Simulation summary

We ran r²SCAN+U+rVV10 on trigonal cesium neptunium vanadium chloride (CsNpVCl6) (P312) and found that its mean atomic volume is 34.0 A^3/atom.